## cubic BaEr2O4 (Fd-3m)
DFT-PBE results
formation energy per atom: -3.31 eV/atom

## USi (Cmcm)
DFT-r2SCAN results
site magnetic moment (max.): 0.94 μB
J_s: 0.00 T
absolute value of the spin polarization at E_F: 0.0 %
energetic preference for ferromagnetism over the lowest-lying alternative ordering: -28 meV per magnetic atom

## monoclinic RhSSn (P21/c)
DFT-PBE results
magnetic moment per atom: 0.00 μ_B/atom

## orthorhombic MnMo2O6 (Pnnm)
r2SCAN+U results
magnetic moment per atom: 0.78 μ_B/atom